{"compound": "the aqueous cleavage of the Si-Si bond of Si(OH)3-SiF3 (a cluster model of silicon) by HF", "system": "3 further explicit waters, etchant at 1 mol/L, associative path", "method": "ωB97M-V/C-PCM//B3LYP-D4", "remark": "this method missed its lab check; the change with temperature is unreliable", "log10 of the Eyring rate constant per bond (s⁻¹) at 80 °C and 1 M etchant": 4.3}
{"compound": "oxidative attack of H2O2 on the Si–Si bond of Si(OH)3–SiH2SiH3 (a cluster representing silicon) in water", "system": "3 more waters included explicitly, 1 mol dm⁻³ etchant, oxidation proceeds stepwise", "method": "LC-ωPBE-D3(BJ)/SMD//B3LYP-D4", "remark": "this method missed its lab check; the change with temperature is unreliable", "log10 of the Eyring rate constant per bond (s⁻¹) at 80 °C and 1 M etchant": -8.2}
{"compound": "aqueous reaction Si(OH)F2-OH + HF2⁻ (Si–O bond scission)", "system": "with 3 extra explicit water molecules and 1 M etchant, via an associative route", "method": "PBE0-D3(BJ)/SMD//B3LYP-D4", "remark": "this method missed its lab check; the change with temperature is unreliable", "log10 of the Eyring rate constant per bond (s⁻¹) at 80 °C and 1 M etchant": 7.8}
{"compound": "aqueous H2O2 oxidation of the Si-C bond in a Si(OH)F2-CH3 cluster representing low-k SiCOH", "system": "3 more waters included explicitly, 1 mol dm⁻³ etchant, oxidation proceeds stepwise", "method": "ωB97M-V/C-PCM//B3LYP-D4", "remark": "this method missed its lab check; the change with temperature is unreliable; probably too high, as this functional overestimates saddles with a long O-O bond", "log10 of the Eyring rate constant per bond (s⁻¹) at 80 °C and 1 M etchant": -10.4}